Calculations on bcc Ta with DFT-r2SCAN yield a D_calc of 16.65 g/cm^3, an energy above the convex hull of competing phases of 9 meV per atom, a cohesive energy of 7.96 eV per atom and a D(E_F) of 1.23 per eV per atom. Measurements on it find a density of 16.65 g/cm³ (bcc) and a cohesive energy of 783 kJ/mol (atomisation enthalpy).
With DFT-r2SCAN, we obtain for KZr5N6 (P-3m1, No. 164) a D_calc of 6.11 g/cm^3, an energy above the convex hull of competing phases of 14 meV per atom, a cohesive energy of 6.57 eV per atom and a D(E_F) of 0.24 per eV per atom.
With r2SCAN+rVV10, we obtain for ScZnSb (P4/nmm, No. 129) a D_calc of 6.02 g/cm^3, a cohesive energy of 3.39 eV per atom and a D(E_F) of 0.369 per eV per atom.
With r2SCAN+rVV10, we obtain for Na3Se4 (Pm) a D_calc of 3.61 g/cm^3, an energy above the convex hull of competing phases of 32 meV per atom and a cohesive energy of 2.86 eV per atom.
Calculations on Be9O6N2 (P6_3/mmc, No. 194) with DFT-PBEsol yield a D_calc of 2.91 g/cm^3 and an energy above the convex hull of competing phases of 35 meV per atom.
Calculations on Al2Mo3O12 (Ia-3d, No. 230) with DFT-r2SCAN yield a D_calc of 3.72 g/cm^3, an energy above the convex hull of competing phases of 80 meV per atom and a cohesive energy of 5.80 eV per atom.
With r2SCAN+rVV10, we obtain for CsNaSn2Sb2 (Pm, No. 6) a D_calc of 4.34 g/cm^3, an energy above the convex hull of competing phases of 117 meV per atom and a cohesive energy of 2.68 eV per atom.
Calculations on Ta2Nb4GaAl3 (Immm, No. 71) with r2SCAN+rVV10 yield a D_calc of 8.76 g/cm^3, an energy above the convex hull of competing phases of 11 meV per atom, a cohesive energy of 6.14 eV per atom and a D(E_F) of 0.35 per eV per atom.
Calculations on LiCu2VSe4 (P-42m, No. 111) with DFT-r2SCAN yield a D_calc of 4.36 g/cm^3, an energy above the convex hull of competing phases of 3 meV per atom and a cohesive energy of 3.78 eV per atom.
With DFT-r2SCAN, we obtain for Be4As2Te (I-4m2, No. 119) a D_calc of 4.40 g/cm^3, an energy above the convex hull of competing phases of 37 meV per atom and a cohesive energy of 3.54 eV per atom.
Calculations on PbBi3Te2 (P-3m1, No. 164) with r2SCAN+rVV10 yield a D_calc of 9.00 g/cm^3, an energy above the convex hull of competing phases of 112 meV per atom, a cohesive energy of 2.75 eV per atom and a D(E_F) of 0.62 per eV per atom.
Calculations on La4Al3I6 (P-31m, No. 162) with DFT-r2SCAN yield a D_calc of 4.57 g/cm^3, an energy above the convex hull of competing phases of 14 meV per atom, a cohesive energy of 3.95 eV per atom and a D(E_F) of 0.25 per eV per atom.
With DFT-r2SCAN, we obtain for Be2Ge3O8 (Pmn21) a D_calc of 5.41 g/cm^3, an energy above the convex hull of competing phases of 44 meV per atom and a cohesive energy of 5.37 eV per atom.
With r2SCAN+rVV10, we obtain for Cs2S2O5 (P2_1/m, No. 11) a D_calc of 3.86 g/cm^3, an energy above the convex hull of competing phases of 97 meV per atom and a cohesive energy of 4.19 eV per atom.
Calculations on Ti2CoRu2IrAl2 (R3m) with DFT-r2SCAN yield a D_calc of 9.30 g/cm^3, an energy above the convex hull of competing phases of 7 meV per atom and a cohesive energy of 6.03 eV per atom.
Calculations on BiAsTe2S (R3m, No. 160) with rev-vdW-DF2 yield a D_calc of 6.67 g/cm^3 and an energy above the convex hull of competing phases of 38 meV per atom.